Simulation summary

| formula | symmetry | case | method | result |
|---|---|---|---|---|
| NiAs-type platinum monobismuthide | - | Sn substitutional on Bi (SnBi), with 25% tin | DFT-r2SCAN | density of states within about 0.4 eV of the Fermi level 0.420 states/eV per atom |
| ZnInAl3 | P-1, triclinic | - | MACE-MPA-0 (machine-learned potential) | formation energy 0.1 eV per atom |